* amorphous InGaZnO4 of low density (5.24 g/cm³), O atom (bonded to 3 In; 3.71 Å from the defect) at an O vacancy (charge 0; the missing O was bonded to 1 In, 1 Ga and 1 Zn; nearest metals Zn at 1.6 Å, Ga at 1.8 Å, In at 2.5 Å, Zn at 2.6 Å and In at 3.1 Å): r2SCAN meta-GGA (remark: such values missed their lab check; a learned potential made the glass) ¹⁷O quadrupole coupling C_Q (eQV_zz/h) 4.62 MHz, η (EFG) 0.57